Simulation summary

YPd2Sn [P63/mmc], (10-10) slab, film thickness 11.8 Å
functional: DFT (PBEsol)
WF: 3.64 eV

Sr3P2 [P-3m1], (10-10) slab, film thickness 8.8 Å
functional: DFT (PBEsol)
remark: doubtful
WF: 3.52 eV